Computed values

MgMnNiGa in F-43m; DFT-PBE; largest site-resolved magnetic moment 3.47 μB; magnetization 0.79 T; abs((N_↑ − N_↓)/(N_↑ + N_↓)) at EF 36 %; energetic preference for ferromagnetism over the lowest-lying alternative ordering 61 meV per magnetic atom
Co(HF2)3 in C2/m; r²SCAN+U; largest site-resolved magnetic moment 3.18 μB; magnetization 0.00 T; energetic preference for ferromagnetism over the lowest-lying alternative ordering -7 meV per magnetic atom
U3AsP3 in Cc; DFT-r2SCAN; net spin moment 0.86 μB/atom
GeSbAsTe in Pm; vdW-DF3-opt2; net spin moment 0.00 μB/atom
CaMn2PtO6 in Cmmm; r²SCAN+U; ΔHf -1.96 eV atom⁻¹
Ti8MoIr in P4/m; DFT-r2SCAN; average volume per atom 16.4 Å³/atom
Fe3RhN in P4/mmm; DFT-r2SCAN; mass per unit volume 7.99 g/cc; cohesive energy 4.89 eV atom⁻¹; DOS at EF 0.447 per eV per atom
LaCuCdAs2 in P3m1; r²SCAN+rVV10; B0 64 GPa
Sr2MnZrO6 in Fm-3m; DFT-r2SCAN; mass per unit volume 5.60 g/cc; energy above the lowest-energy combination of other phases 0 meV per atom; cohesive energy 6.07 eV atom⁻¹
TlVHBr2 in C2; r²SCAN+U+rVV10; mass per unit volume 5.63 g/cc
Re2B2P in P63/mmc; DFT-PBE; mass per unit volume 12.70 g/cc; energy above the lowest-energy combination of other phases 106 meV per atom; cohesive energy 6.63 eV atom⁻¹; DOS at EF 0.27 per eV per atom
CsAuO2 in Cmcm; DD-r²SCANH with spin-orbit coupling; theoretical Eg 4.82 eV